Calculated properties

- CuHg2AlTeS3 [P1]: PBEsol E_form -0.42 eV/atom